crystal & case & functional & remark & Zn 2p binding energy relative to the average for zinc in the defect-free film [eV] \\
\hline
low-density a-InGaZnO$_{4}$ model with ρ = 5.24 g·cm⁻³ & Zn atom (neighbours O at 1.99, 2.02, 2.06, 2.07 and 2.19 Å; nearest metal Ga at 2.63 Å), no defects, quench #5 & LAK ΔSCF on r²SCAN geometries & not checked against measurements; a learned potential made the glass & -0.02 \\